{"formula": "TaCo3", "sg": "I4/mmm", "case": "on the lattice of TaIr3", "xc": "DFT-PBEsol", "magnetization M [μB per atom]": 0.59}
{"formula": "Fe1 Ga1 O4", "sg": "P2₁/c", "case": "with the lattice vectors of RuGaO₄", "xc": "vdW-DF-cx", "magnetization M [μB per atom]": 0.50}